Calculated properties

gaseous TaCl5(NCMe)⁺, doublet, cation of: (acetonitrile)pentachlorotantalum
functional: ωB97X-D3(BJ)
maximum Hirshfeld spin population on a single Cl atom: 0.50
Hirshfeld spin population on the acetonitrile ligand: 0.00

gaseous WCl5(PMe3)⁻, triplet, anion of: pentachloro(trimethylphosphine)tungsten
functional: ωB97X-D3(BJ)
maximum Hirshfeld spin population on a single Cl atom: 0.12
Hirshfeld spin population of coordinated trimethylphosphine: 0.09

gaseous TaCl4(OSiH3)⁺, doublet, cation of: tetrachloro(siloxo)tantalum
functional: ωB97X-D3(BJ)
maximum Hirshfeld spin population on a single Cl atom: 0.50
Hirshfeld spin population on the siloxo ligand: 0.00

gaseous TaCl5(NH3)⁺, doublet, cation of: amminepentachlorotantalum
functional: ωB97X-D3(BJ)
maximum Hirshfeld spin population on a single Cl atom: 0.50
Hirshfeld spin population on the NH3 ligand: 0.00

gaseous MoCl5(SH)⁻, doublet, anion of: pentachloro(sulfanyl)molybdenum
functional: ωB97X-D3(BJ)
maximum Hirshfeld spin population on a single Cl atom: 0.07
Hirshfeld spin population on the sulfanyl ligand: -0.05

gaseous MoCl3(NEtMe), name: trichloro(ethylmethylamido)molybdenum
functional: ωB97X-D3(BJ)
maximum Hirshfeld spin population on a single Cl atom: 0.17
spin population on the NMeEt fragment from Hirshfeld analysis: 0.05

gaseous HfCl3(NCO)⁺, doublet, cation of: trichloro(isocyanato)hafnium
functional: ωB97X-D3(BJ)
maximum Hirshfeld spin population on a single Cl atom: 0.05
Hirshfeld spin population on the isocyanato ligand: 0.93

gaseous TaCl5(NMe3)⁻, doublet, anion of: pentachloro(trimethylamine)tantalum
functional: ωB97X-D3(BJ)
maximum Hirshfeld spin population on a single Cl atom: 0.07
Hirshfeld spin population on the trimethylamine ligand: 0.03